PET-OMAD-S (machine-learned potential) run on Ba2Ag2HfSe4S [Cm] finished: shear modulus (Hill average) = 23.76 GPa, Young's modulus (Hill average) = 62.62 GPa, Poisson's ratio (Hill average) = 0.318, longitudinal speed of sound in a polycrystal = 3.642 km/s, transverse speed of sound in a polycrystal = 1.882 km/s, elastic Debye temperature = 214.1 K
PET-OMat-S (machine-learned potential) run on Nb3VSi2Sn2 [P-6m2] finished: shear modulus (Hill average) = 69.81 GPa, Young's modulus (Hill average) = 177.3 GPa, elastic constant C11 = 187.7 GPa, elastic constant C12 = 87.65 GPa, elastic constant C13 = 104.3 GPa, elastic constant C33 = 188.9 GPa
EAM (force field) run on Co2NiCu [P4mm] finished: shear modulus (Hill average) = 67.72 GPa, Young's modulus (Hill average) = 178.0 GPa, elastic constant C11 = 278.6 GPa, elastic constant C12 = 68.09 GPa, elastic constant C13 = 134.5 GPa, elastic constant C33 = 205.1 GPa
MACE-MPA-0 (machine-learned potential) run on AgCu7 [Fm-3m] finished: shear modulus (Hill average) = 44.99 GPa, Young's modulus (Hill average) = 120.5 GPa, elastic constant C11 = 154.2 GPa, elastic constant C12 = 109.7 GPa, elastic constant C44 = 71.91 GPa, Poisson's ratio (Hill average) = 0.339
PET-MAD-S 1.6 (machine-learned potential) run on cadmium metastannate [R-3], lattice parameters set to MgSnO3 values finished: shear modulus (Hill average) = 53.44 GPa, Young's modulus (Hill average) = 149.7 GPa, elastic constant C11 = 417.6 GPa, elastic constant C12 = 292.7 GPa, elastic constant C13 = 204.3 GPa, elastic constant C33 = 230.1 GPa
PET-OMat-S (machine-learned potential) run on BaPt2P [I41/amd] finished: shear modulus (Hill average) = 11.84 GPa, Young's modulus (Hill average) = 33.87 GPa, elastic constant C11 = 125.4 GPa, elastic constant C12 = 39.80 GPa, elastic constant C13 = 57.32 GPa, elastic constant C33 = 191.3 GPa
MACE-MPA-0+D3(BJ) (machine-learned potential) run on Cd4SSe2Te [P-4m2] finished: shear modulus (Hill average) = 12.29 GPa, Young's modulus (Hill average) = 33.87 GPa, elastic constant C11 = 67.28 GPa, elastic constant C12 = 29.63 GPa, elastic constant C13 = 42.08 GPa, elastic constant C33 = 53.32 GPa
SevenNet-0 (machine-learned potential) run on Ti2Cr6C4AsP3 [Cm] finished: shear modulus (Hill average) = 56.26 GPa, Young's modulus (Hill average) = 152.8 GPa, Poisson's ratio (Hill average) = 0.358, longitudinal speed of sound in a polycrystal = 6.663 km/s, transverse speed of sound in a polycrystal = 3.137 km/s, elastic Debye temperature = 468.1 K
EAM (force field) run on Co4PdPt3 [P-6m2] finished: shear modulus (Hill average) = 57.94 GPa, Young's modulus (Hill average) = 160.3 GPa, elastic constant C11 = 328.7 GPa, elastic constant C12 = 216.2 GPa, elastic constant C13 = 174.3 GPa, elastic constant C33 = 288.4 GPa